First-principles data

[PBEsol on r2SCAN geometries] Sn on W's site in amorphous Ni55W45, mean over sites (remark: the same calculation in r2SCAN missed its lab check; a learned potential made the glass; only 1 site gave a value; sites were chosen for an easy hop of the host's atom): activation energy of the vacancy hop relative to that of W itself (difference in barriers minus vacancy binding) = -1.34 eV
[LAK on r2SCAN geometries] amorphous Ga-Zn-O with Ga:Zn = 5:1, O atom (bonded to 2 Ga and 1 Zn; to 3 Ga and 1 Zn without the defect; 3.62 Å from the defect) at an O vacancy (charge +2; the missing O was bonded to 3 Ga; nearest metals Ga at 2.2 Å, Ga at 2.5 Å, Ga at 2.6 Å, Ga at 3.1 Å and Zn at 3.1 Å) (remark: such values missed their lab check; a learned potential made the glass): ¹⁷O quadrupolar coupling constant C_Q = 3.00 MHz
[r2SCAN meta-GGA] PdSi in #62, MnP structure with b < a < c, under uniaxial tensile stress in the [100] direction (remark: not checked against measurements; in r2SCAN an instability sets in before the peak): nominal tensile strain at the stress maximum = 17.5 %
[r2SCAN meta-GGA] Be at the Cu/TiN coincidence phase boundary with (111) planes facing each other and N-terminated TiN, substituting for Cu 0.2 Å from the interface plane, towards the TiN, one solute atom per 0.66 nm², matched at 4:3 surface cells, rotated by 30°, TiN strained by -2.4% and -2.4% (remark: not checked against measurements; an idealized interface, with no sites tried inside the TiN; the solute relaxes over 1 Å off that site): E_seg relative to a substitutional site in bulk Cu (negative if bound) = -0.91 eV
[HSE06 hybrid DFT] H_i near the SiO2/Si0.75Ge0.25(110) interface, Si0.75Ge0.25 coherently strained to Si, 9.4 Å inside Si0.75Ge0.25 from interface 2, neighbours 1 Ge + 1 Si (charge +1) and 1 Si (charge -1) (remark: one site in one model; a metastable level; includes a wider rearrangement of the stack; this method missed its lab check): +1/0 CTL relative to the Si0.75Ge0.25 VBM = 0.71 eV, Ec − E(+1/0), Si0.75Ge0.25 = 0.18 eV, (+1/0) charge transition level above the VBM of amorphous SiO2 = 4.56 eV, trap level (+1/0) below EC of a-SiO2 = 2.91 eV
[ωB97M-V//ωB97X-D3(BJ)] gas-phase dissociation Mg(NHMe)(NEtMe)⁻ → Mg(NHMe) + NEtMe⁻ (remark: not checked against measurements): dissociation energy at 0 K = 2.60 eV
[dielectric-dependent range-separated hybrid r2SCAN] Cl on S's site beside Cl on S's site across the layer in free-standing monolayer 2H-WS2 (remark: such values missed their lab check): (+1/+2) defect level above the top of the valence band = 0.72 eV, (+1/+2) defect level below the bottom of the conduction band = 2.21 eV, Fermi-level position of the +2/+1 charge-state transition, with the vacuum level as zero = -5.71 eV, (0/+1) defect level above the top of the valence band = 1.53 eV, donor ionization energy (0/+1) = 1.40 eV, Fermi-level position of the +1/0 charge-state transition, with the vacuum level as zero = -4.90 eV
[r2SCAN+rVV10] bare GaSb(110) slab, etch step *GaBr + HBr(g) → *GaBr-Br + H (on 1 Sb), where Br is shared with Ga (HBr splitting its H-Br bond; once the site has reacted with 1 HBr), cell area 1.58 nm² (remark: the molecule first splits at other atoms; the saddle covers only a later part of the step): Δμz per cell (TS − initial surface, z pointing out of the surface) = -0.06 e Å
[G0W0@ωB97X-D3(BJ)//ωB97X-D3(BJ)] gaseous S(OiPr)2, name: diisopropoxosulfur: electron binding energy of occupied level 13, numbered downward from the highest with degenerate levels taken together = 15.8 eV, electron binding energy of occupied level 14, numbered downward from the highest with degenerate levels taken together = 17.5 eV, electron binding energy of occupied level 15, numbered downward from the highest with degenerate levels taken together = 19.1 eV, electron binding energy of occupied level 16, numbered downward from the highest with degenerate levels taken together = 19.8 eV
[r2SCAN with HSE06 band edges] MgZn7Se8 in F-43m, interstitial B, an ordered alloy, with the pure elements as reservoirs (remark: a lower state may be missing; not checked against measurements): defect formation energy at mid-gap = 3.99 eV, thermodynamically stable charge state at EF = E_VBM + Eg/2 = 1 e
[r2SCAN+rVV10//rev-vdW-DF2] CH4 on the Al/Ru-terminated (110) surface of RuAl (remark: the same calculation in rev-vdW-DF2 missed its lab check on binding energies; the slab's lower magnetic state isn't used): adsorption free energy in the harmonic approximation at 200 °C and 10 Pa = 0.60 eV, adsorption free energy in the harmonic approximation at 300 °C and 10 Pa = 0.76 eV, adsorption free energy in the harmonic approximation at 400 °C and 10 Pa = 0.93 eV
[r2SCAN+rVV10 with HSE06 band edges] ordered Mg0.75Cd0.25Te in #215, Au incorporated on the Mg sublattice, atomically ordered alloy, each species in equilibrium with its pure elemental phase (remark: not checked against measurements): defect formation energy at mid-gap = 2.76 eV, thermodynamically stable charge state at EF = E_VBM + Eg/2 = -1 e
[r2SCAN + T-matrix and Boltzmann transport] ZnInGaO4 in #160, Pt incorporated on the Ga sublattice, modeled as ordered, uncharged defects at 1E20/cm³, 1 unpaired e⁻ each (remark: this method missed its lab check; leaves out scattering by the defect's spin or reorientation; the real, disordered material conducts heat much less well): avg. phonon-defect scattering rate (ΔIFC only, f = 0.5 THz) = 0.067 ns⁻¹, avg. phonon-defect scattering rate (ΔIFC only, f = 1 THz) = 1.3 ns⁻¹, avg. phonon-defect scattering rate (ΔIFC only, f = 1.5 THz) = 13 ns⁻¹, avg. phonon-defect scattering rate (ΔIFC only, f = 2 THz) = 86 ns⁻¹, avg. phonon-defect scattering rate (ΔIFC only, f = 3 THz) = 49 ns⁻¹, avg. phonon-defect scattering rate (ΔIFC only, f = 4 THz) = 46 ns⁻¹
[r2SCAN meta-GGA] amorphous Ga-Zn-O with Ga:Zn = 1:5, Ga atom (with a share of the trapped electrons; neighbours O at 1.89, 1.90 and 2.06 Å; nearest metal Zn at 2.42 Å; 3.33 Å from the defect) at interstitial H (charge -1; as a hydroxyl; nearest metals Ga at 2.4 Å, Zn at 2.4 Å, Zn at 2.8 Å, Zn at 3.0 Å and Zn at 3.1 Å) (remark: a learned potential made the glass; metals trap two of the electrons, and in HSE06 such forms are almost never as stable as charge +1; includes a lasting rearrangement of the glass): change in atomic-sphere s occupancy Δns (same atom, with the defect minus without) = 0.14
[DFT (PBEsol)] isolated Mn adatom on Au(100) (remark: the same calculation in r2SCAN+rVV10 missed its lab check on metal adatoms): Ead, free-atom reference (negative for exothermic adsorption) = -3.660 eV
[r2SCAN+rVV10] clean (10-10) surface of AlN, reaction PH3(g) → PH2* + H* (dissociative adsorption; PH2 goes to the Al atom and H to the N atom) at two bonded surface atoms (bare Al and bare N), cell area 1.23 nm²: TS bond length of the new P-Al bond = 3.00 angstrom, TS bond length of the new H-N bond = 1.54 angstrom, TS bond length of the scissile P-H bond = 1.71 angstrom, lower bound on the magnitude of the TS imaginary frequency = 1201 1/cm